Calculated properties

Formula; Space group; System; Method; Result
Ta2NbGa2; P4/mbm; -; LDA; average DOS within approximately ±0.2 eV of the Fermi level 0.355 states/eV per atom
CaRhBi2; P4/nmm; (100) surface, 9.0 Å film; r2SCAN+SOC; average DOS within approximately ±0.2 eV of the Fermi level 0.395 states/eV per atom
Ir7Rh3; C2/m; (010) face, slab thickness = 7.6 Å; OFR2; average DOS within approximately ±0.2 eV of the Fermi level 1.601 states/eV per atom
U2SbN2; I4/mmm; (100) face, slab thickness = 3.8 Å; PBEsol; "average DOS within approximately ±0.2 eV of the Fermi level 1.629 states/eV per atom; spin polarization near the Fermi level 92.95 %; highest spin moment of any atom 1.075 μ_B"
SrAg2GaSi; I4mm; (100) face, slab thickness = 8.9 Å; HISS; average DOS within approximately ±0.2 eV of the Fermi level 0.240 states/eV per atom
HfPd2In; P4/mmm; -; HSE06; "average DOS within approximately ±0.2 eV of the Fermi level 0.353 states/eV per atom; mean carrier speed at the Fermi energy 5.363 10⁵ m/s"
Rh4InSe8; F-43m; (001) face, slab thickness = 10.5 Å; LDA; average DOS within approximately ±0.2 eV of the Fermi level 0.519 states/eV per atom
SrHfPt; P4/nmm; (100) face, slab thickness = 9.3 Å; r2SCAN+SOC; average DOS within approximately ±0.2 eV of the Fermi level 1.192 states/eV per atom